{"compound": "LuAg6O8Cl", "space_group": "Fm-3m, No. 225", "method": "HSE06", "theoretical VBM–CBM gap [eV]": 0.00}